Calculated properties

Within PBE0-D3(BJ)//ωB97X-D3(BJ), the gas-phase dissociative electron attachment e⁻ + CoCp(NMe3) → Co(NMe3) + Cp⁻ (remark: not checked against measurements) is found to have a thermochemical threshold energy at 0 K of 1.64 eV.

Within PBE0-D3(BJ)//ωB97X-D3(BJ), the gas-phase dissociative ionization e⁻ + Hf(NH2)2(NMe2) → Hf(NH2)2 + NMe2⁺ (rearranged) + 2 e⁻ (remark: not checked against measurements; the spin-orbit correction may lower a closed shell slightly too much) is found to have a thermochemical threshold energy at 0 K of 9.74 eV.

Within CCSD(T)//ωB97X-D3(BJ), the gas-phase dissociative ionization e⁻ + TaCl2Br3 → TaClBr3 + Cl⁺ + 2 e⁻ (remark: not checked against measurements) is found to have a thermochemical threshold energy at 0 K of 16.41 eV.

the gas-phase ion-pair formation e⁻ + CrO2(OEt)2 → CrO(OEt)2⁺ + O⁻ + e⁻ was studied in ωB97M-V//ωB97X-D3(BJ) (remark: not checked against measurements; the double hybrid and the other functionals disagree), where its thermochemical threshold energy at 0 K equals 10.91 eV.

Within CCSD(T)//ωB97X-D3(BJ), the gas-phase dissociative ionization e⁻ + La(NH2)(OEt)2 → La(OEt)2 + NH2⁺ + 2 e⁻ (remark: not checked against measurements) is found to have a thermochemical threshold energy at 0 K of 14.94 eV.

the gas-phase dissociative ionization e⁻ + SiF(NMe2)3 → SiF(NMe2)2 + NMe2⁺ (rearranged) + 2 e⁻ was studied in ωB97M-V//ωB97X-D3(BJ) (remark: not checked against measurements), where its thermochemical threshold energy at 0 K equals 10.18 eV.

Within CCSD(T)//ωB97X-D3(BJ), the loss of O⁻ from MoO2Cl2(OH2) on gas-phase electron attachment to leave neutral MoOCl2(OH2) (remark: not checked against measurements; some of this molecule's thresholds have a large triples correction) is found to have a thermochemical threshold energy at 0 K of 4.41 eV.

the gas-phase dissociative electron attachment e⁻ + GaF3(NCMe) → GaF3⁻ + MeCN (NCMe: acetonitrile) was studied in CCSD(T)//ωB97X-D3(BJ) (remark: not checked against measurements), where its thermochemical threshold energy at 0 K equals -0.59 eV.

Within ωB97M-V//ωB97X-D3(BJ), the gas-phase dissociative electron attachment e⁻ + MnCp(CO)(CNMe) → Mn(CO)(CNMe)⁻ + Cp (CNMe: methyl isocyanide) (remark: not checked against measurements; a ground state's spin is unsure; spin-contaminated) is found to have a thermochemical threshold energy at 0 K of 2.89 eV.

Within B2GP-PLYP-D3(BJ)//ωB97X-D3(BJ), the gas-phase ion-pair formation e⁻ + Sc(NH2)(OEt)2 → Sc(NH2)(OEt)⁺ + OEt⁻ + e⁻ (remark: not checked against measurements) is found to have a thermochemical threshold energy at 0 K of 9.14 eV.

Within PBE0-D3(BJ)//ωB97X-D3(BJ), the gas-phase dissociative electron attachment e⁻ + Sc(NMe2)3 → Sc(NMe2)2 + NMe2⁻ (remark: not checked against measurements) is found to have a thermochemical threshold energy at 0 K of 3.17 eV.

the gas-phase ion-pair formation e⁻ + GaMe2(NMe3) → GaMe2⁻ + NMe3⁺ + e⁻ was studied in CCSD(T)//ωB97X-D3(BJ) (remark: not checked against measurements), where its thermochemical threshold energy at 0 K equals 7.63 eV.

Within CCSD(T)//ωB97X-D3(BJ), the gas-phase dissociative ionization e⁻ + Mo(NtBu)(OH) → Mo(NtBu)⁺ + OH + 2 e⁻ (remark: not checked against measurements; some of this molecule's thresholds have a large triples correction) is found to have a thermochemical threshold energy at 0 K of 11.07 eV.

Within CCSD(T)//ωB97X-D3(BJ), the gas-phase dissociative electron attachment e⁻ + ZrCp(NMe2) → ZrCp + NMe2⁻ (remark: not checked against measurements; a ground state's spin is unsure) is found to have a thermochemical threshold energy at 0 K of 3.49 eV.

Within CCSD(T)//ωB97X-D3(BJ), the gas-phase dissociative electron attachment e⁻ + SnEt2Cl → SnEt2⁻ + Cl (remark: not checked against measurements) is found to have a thermochemical threshold energy at 0 K of 2.16 eV.

Within PBE0-D3(BJ)//ωB97X-D3(BJ), the capture of a free electron by vapor-phase Nb(CF3)Cl4 with dissociation to NbCl4⁻ + CF3 (remark: not checked against measurements) is found to have a thermochemical threshold energy at 0 K of -1.21 eV.